At the GGA-PBEsol level, 3C-SiC (F-43m) shows a v_L (polycrystal) of 12.10 km/s, a transverse sound velocity v_t of the polycrystalline aggregate of 7.630 km/s and a θ_D from the mean sound velocity of 1147 K. Measurements on SiC (F-43m) find a longitudinal speed of sound of 11.2 km/s (cubic) and a Debye temperature of 1200 K (3C). Measurements on SiC (phase not stated) find a transverse speed of sound of 7.52 km/s (ceramic, 293 K, sintered).
At the GGA-PBEsol level, Ga3B3As5N (P31m) shows a v_L (polycrystal) of 6.199 km/s, a transverse sound velocity v_t of the polycrystalline aggregate of 3.725 km/s and a θ_D from the mean sound velocity of 487.8 K.